First-principles data

At the DFT (PBE) level, ordered Si0.5Ge2.5N4 [I-4] (under biaxial strain of +2% in the (001) plane, other dimensions fixed) shows a total energy per atom referenced to zero strain of 11.30 meV per atom and an average in-plane stress (σxx + σyy)/2 (tensile > 0) of 7.998 GPa.
According to DFT (PBEsol), H2CdSiO4 [Pm] has a volume per atom of 8 Å³ per atom.
At the revPBE level, Tl2WCl6 [Fm-3m] shows a N(E) within ~0.2 eV of EF of 1.364 states/eV per atom.
At the PET-MAD-S 1.6 (machine-learned potential) level, Sc5N4P [I4/m] shows a minimum optical phonon frequency ω_min at the Γ point (imaginary modes negative) of 135.1 cm-1.